ordered SnS1.5Te0.5 (#44), (0 1 0) surface, 8.0 Å slab by DFT-PBE -> CBM depth below vacuum 5.20 eV
ferruccite (sodium fluoborate) (#63), (0 0 1) surface, 13.7 Å slab by DFT-PBEsol -> CBM depth below vacuum 1.53 eV
bismuth oxytelluride (Bi2O2Te) (#139), (1 0 1) surface, 7.6 Å slab by DFT-PBEsol -> CBM depth below vacuum 3.20 eV
Ga3P3H2 (#160), freestanding sheet, 1-layer-thick film by PBE+D3(BJ) (remark: doubtful) -> CBM depth below vacuum 2.18 eV
beta-Ge3N4 (P63/m), (0001) surface, 4.7 Å film by HSE06@PBE -> CBM depth below vacuum 5.69 eV
α-cristobalite-like carbon dioxide (#92), (0 0 1) surface, 12.7 Å slab by DFT-PBE -> CBM depth below vacuum 3.54 eV
ordered Ge0.5Si0.5O2 (#109), (1 1 0) surface, 4.3 Å slab by DFT-HSE06 -> CBM depth below vacuum 4.94 eV
zirconium vanadium nitride (Zr2VN3) (#164), (10-10) surface, 5.4 Å slab by DFT-PBE (remark: doubtful) -> CBM depth below vacuum 2.66 eV
BiSbSTe2 (R3m), sheet, 3 layers by HSE06@PBE (remark: doubtful) -> CBM depth below vacuum 4.24 eV
CuPt-ordered InAs0.5Sb0.5 (#160), (11-20) surface, 6.7 Å slab by DFT-PBE -> CBM depth below vacuum 4.17 eV
tripotassium phosphide (K3P) (#194), (10-11) surface, 8.9 Å slab by DFT-PBE -> CBM depth below vacuum 2.13 eV
monoclinic hafnium dioxide, (0 0 1) surface, 7.8 Å slab by DFT-PBEsol -> CBM depth below vacuum 3.02 eV [experiment: HfO2 (phase not stated): electron affinity = 2.5 eV]